Calculated properties

## Li2GaAlSi2O8·2H2O (P21)
DFT (r2SCAN) results
energy above the convex hull: 8 meV/atom
cohesion energy: 5.11 eV per atom
D_calc: 2.56 g/cm^3

## CuF5Fe (P-1)
r2SCAN+U results
C45: -17.4 GPa
C46: -5.8 GPa
C56: 10.4 GPa

## Ir3Ni5 (P4/mmm)
r2SCAN + SOC results
magnetic anisotropy energy density: -0.31 MJ/m³
MAE: -0.037 meV per magnetic atom
spin magnetisation: 0.46 T

## CaNpO6V (C2/c)
r2SCAN shifted to the HSE06 gap results
index of refraction at 589 nm for light polarized 30° from the c-axis: 1.80
refractive index at 589 nm for light polarized along b: 2.00
index of refraction at 38° to the a-axis for a wavelength of 589 nm: 2.10